Calculated properties

- surface reaction CH3C(CH3)CH3_ads → CH3C(CH2)CH3_ads + H_ads on RuAl(110), Al/Ru termination: harmonic transition-state theory on RPBE//rev-vdW-DF2 lg(k_rev/s⁻¹) at 300 °C, site-normalised, unit coverages 5.5